Computed values

With DFT (r2SCAN), we obtain for the 193Ir Mössbauer parameters of rhombohedral Ir1 K4 O8 Rh3 (space group R-3m) a quadrupole splitting (QS) at the Ir site of 0.25 mm/s, an electric field gradient Vzz at Ir of 1.60 ×10²¹ V/m² and a ηQ(Ir) of 0.00. Calculations on the 197Au Mössbauer parameters of rhombohedral Au1 In1 La1 Pd1 (space group R3m) with DFT (r2SCAN) yield a quadrupole splitting (QS) at the Au site of 1.31 mm/s, an electric field gradient Vzz at Au of 12.4 ×10²¹ V/m² and a ηQ(Au) of 0.00. Calculations on the 197Au Mössbauer parameters of tetragonal Au1 Bi1 Pd2 (space group P4/mmm) with DFT (r2SCAN) yield a quadrupole splitting (QS) at the Au site of 0.89 mm/s, an electric field gradient Vzz at Au of 8.39 ×10²¹ V/m² and a ηQ(Au) of 0.00. With DFT (r2SCAN), we obtain for the 193Ir Mössbauer parameters of tetragonal Al2 Fe2 Ir1 Mn2 Pt1 (space group P-4m2) a quadrupole splitting (QS) at the Ir site of 1.64 mm/s, an electric field gradient Vzz at Ir of 9.35 ×10²¹ V/m² and a ηQ(Ir) of 0.93. With DFT (r2SCAN), we obtain for the 197Au Mössbauer parameters of orthorhombic Al1 Au1 La1 (space group Imm2) a quadrupole splitting (QS) at the Au site of 5.01 mm/s, an electric field gradient Vzz at Au of 47.1 ×10²¹ V/m² and a ηQ(Au) of 0.14. With DFT (r2SCAN), we obtain for the 193Ir Mössbauer parameters of tetragonal Ir2 Pd1 Rh9 (space group P4/mmm) a quadrupole splitting (QS) at the Ir site of -0.21 mm/s. With DFT (r2SCAN), we obtain for the 193Ir Mössbauer parameters of tetragonal B1 Ir2 Mg2 Sr1 (space group P4/mmm) a quadrupole splitting (QS) at the Ir site of -4.35 mm/s, an electric field gradient Vzz at Ir of -25.0 ×10²¹ V/m² and a ηQ(Ir) of 0.91. With DFT (r2SCAN), we obtain for the 193Ir Mössbauer parameters of hexagonal Ga3 Hf3 Ir1 Ni2 (space group P-62m) a quadrupole splitting (QS) at the Ir site of 5.11 mm/s, an electric field gradient Vzz at Ir of 33.1 ×10²¹ V/m² and a ηQ(Ir) of 0.00. Calculations on the 197Au Mössbauer parameters of tetragonal Au1 In1 Nb2 (space group I4/mmm) with DFT (r2SCAN) yield a quadrupole splitting (QS) at the Au site of -2.72 mm/s, an electric field gradient Vzz at Au of -25.7 ×10²¹ V/m² and a ηQ(Au) of 0.00. With r²SCAN+rVV10, we obtain for the 197Au Mössbauer parameters of hexagonal Au1 Ca6 Sb2 (space group P-62m) a quadrupole splitting (QS) at the Au site of 2.69 mm/s, an electric field gradient Vzz at Au of 25.4 ×10²¹ V/m² and a ηQ(Au) of 0.00. With DFT (r2SCAN), we obtain for the 197Au Mössbauer spectrum of Au2B2SeS3 (space group C2) a quadrupole splitting (QS) at the Au site of 3.21 mm/s, an electric field gradient Vzz at Au of 30.2 ×10²¹ V/m² and a ηQ(Au) of 0.11. With DFT (r2SCAN), we obtain for the 197Au Mössbauer spectrum of Ca2Au4Zn5 (space group Fmmm) a quadrupole splitting (QS) at the Au site of -1.55 mm/s, an electric field gradient Vzz at Au of -14.6 ×10²¹ V/m² and a ηQ(Au) of 0.19. With DFT (r2SCAN), we obtain for the 197Au Mössbauer spectrum of NiCuAuZn (space group Pmmm) a quadrupole splitting (QS) at the Au site of 1.65 mm/s, an electric field gradient Vzz at Au of 14.4 ×10²¹ V/m² and a ηQ(Au) of 0.71. Calculations on the 197Au Mössbauer spectrum of Ca4RhAu2 (space group R-3m) with DFT (r2SCAN) yield a quadrupole splitting (QS) at the Au site of -0.56 mm/s, an electric field gradient Vzz at Au of -5.31 ×10²¹ V/m² and a ηQ(Au) of 0.00. With DFT (r2SCAN), we obtain for the 197Au Mössbauer parameters of orthorhombic Au1 Cu3 (space group Pmmn) a quadrupole splitting (QS) at the Au site of 0.22 mm/s, an electric field gradient Vzz at Au of 2.07 ×10²¹ V/m² and a ηQ(Au) of 0.07. Calculations on the 197Au Mössbauer parameters of monoclinic Au1 Ge1 Se3 (space group C2/m) with r²SCAN+rVV10 yield a quadrupole splitting (QS) at the Au site of 2.86 mm/s, an electric field gradient Vzz at Au of 26.7 ×10²¹ V/m² and a ηQ(Au) of 0.21. With DFT (r2SCAN), we obtain for the 197Au Mössbauer parameters of hexagonal Ag1 Au3 Pd3 (space group P63/m) a quadrupole splitting (QS) at the Au site of -0.24 mm/s, an electric field gradient Vzz at Au of -2.08 ×10²¹ V/m² and a ηQ(Au) of 0.77. Calculations on the 197Au Mössbauer parameters of monoclinic Au1 Bi2 Sb2 (space group C2/m) with r²SCAN+rVV10 yield a quadrupole splitting (QS) at the Au site of 1.12 mm/s, an electric field gradient Vzz at Au of 9.17 ×10²¹ V/m² and a ηQ(Au) of 1. Calculations on the 197Au Mössbauer parameters of tetragonal Au2 Ho2 Sn1 (space group P42/mnm) with DFT (r2SCAN) yield a quadrupole splitting (QS) at the Au site of -1.05 mm/s, an electric field gradient Vzz at Au of -9.59 ×10²¹ V/m² and a ηQ(Au) of 0.41. With DFT (r2SCAN), we obtain for the 197Au Mössbauer parameters of monoclinic Au1 Mg8 Pd2 (space group C2/m) a quadrupole splitting (QS) at the Au site of -0.89 mm/s, an electric field gradient Vzz at Au of -7.87 ×10²¹ V/m² and a ηQ(Au) of 0.65. With DFT (r2SCAN), we obtain for the 197Au Mössbauer spectrum of HfAuSi (space group C2/m) a quadrupole splitting (QS) at the Au site of -1.01 mm/s, an electric field gradient Vzz at Au of -9.07 ×10²¹ V/m² and a ηQ(Au) of 0.56. Calculations on the 193Ir Mössbauer parameters of monoclinic Ir1 La4 Sn2 (space group C2/m) with DFT (r2SCAN) yield a quadrupole splitting (QS) at the Ir site of 7.17 mm/s, an electric field gradient Vzz at Ir of 46.1 ×10²¹ V/m² and a ηQ(Ir) of 0.22. With DFT (r2SCAN), we obtain for the 197Au Mössbauer parameters of orthorhombic Ag1 Au2 In1 Y3 Zn2 (space group Amm2) a quadrupole splitting (QS) at the Au site of 2.96 mm/s, an electric field gradient Vzz at Au of 27.7 ×10²¹ V/m² and a ηQ(Au) of 0.22. With r²SCAN+rVV10, we obtain for the 197Au Mössbauer spectrum of Ba3CuAu (space group C2/m) a quadrupole splitting (QS) at the Au site of -0.79 mm/s, an electric field gradient Vzz at Au of -6.99 ×10²¹ V/m² and a ηQ(Au) of 0.67. Calculations on the 193Ir Mössbauer spectrum of Mg4IrZn (space group I4/mcm) with DFT (r2SCAN) yield a quadrupole splitting (QS) at the Ir site of -1.78 mm/s, an electric field gradient Vzz at Ir of -11.5 ×10²¹ V/m² and a ηQ(Ir) of 0.00. With DFT (r2SCAN), we obtain for the 193Ir Mössbauer spectrum of SrRhIrSn2 (space group P4/nmm) a quadrupole splitting (QS) at the Ir site of 0.89 mm/s, an electric field gradient Vzz at Ir of 5.77 ×10²¹ V/m² and a ηQ(Ir) of 0.00. Calculations on the 193Ir Mössbauer parameters of monoclinic Ca2 Ga2 Ir1 (space group C2/m) with DFT (r2SCAN) yield a quadrupole splitting (QS) at the Ir site of 1.68 mm/s, an electric field gradient Vzz at Ir of 10.5 ×10²¹ V/m² and a ηQ(Ir) of 0.49. Calculations on the 197Au Mössbauer parameters of monoclinic Au1 Cu6 Zn2 (space group C2/m) with DFT (r2SCAN) yield a quadrupole splitting (QS) at the Au site of -0.96 mm/s, an electric field gradient Vzz at Au of -8.38 ×10²¹ V/m² and a ηQ(Au) of 0.71. With DFT (r2SCAN), we obtain for the 193Ir Mössbauer parameters of monoclinic Ge1 Ir1 Zr2 (space group P21/m) a quadrupole splitting (QS) at the Ir site of 1.44 mm/s, an electric field gradient Vzz at Ir of 9.18 ×10²¹ V/m² and a ηQ(Ir) of 0.30. With DFT (r2SCAN), we obtain for the 193Ir Mössbauer spectrum of La3IrAg2 (space group Cmmm) a quadrupole splitting (QS) at the Ir site of -1.13 mm/s, an electric field gradient Vzz at Ir of -6.87 ×10²¹ V/m² and a ηQ(Ir) of 0.66. With DFT (r2SCAN), we obtain for the 193Ir Mössbauer parameters of tetragonal Ga1 Ir1 Ni1 Ti1 (space group I-4m2) a quadrupole splitting (QS) at the Ir site of -1.27 mm/s, an electric field gradient Vzz at Ir of -8.22 ×10²¹ V/m² and a ηQ(Ir) of 0.00. With DFT (r2SCAN), we obtain for the 193Ir Mössbauer parameters of orthorhombic Ir2 La2 Ni1 (space group Immm) a quadrupole splitting (QS) at the Ir site of 5.75 mm/s, an electric field gradient Vzz at Ir of 33.8 ×10²¹ V/m² and a ηQ(Ir) of 0.80.